Calculated properties

| Formula | Symmetry | Theory | Remark | Ratio of bulk modulus to shear modulus | Longitudinal sound velocity [km s⁻¹] | Transverse elastic wave velocity v<sub>t</sub> [km s⁻¹] | Mean sound velocity v<sub>m</sub> [km s⁻¹] | Debye characteristic temperature [K] | Minimum lattice thermal conductivity κ<sub>min</sub> [W/(m·K)] |
|---|---|---|---|---|---|---|---|---|---|
| Cu<sub>2</sub>AlS<sub>3</sub> | Cc, #9 | DFT-r2SCAN | metallic, and in good metals electrons carry most of the heat | 2.88 | 5.75 | 2.80 | 3.15 | 357 | 0.92 |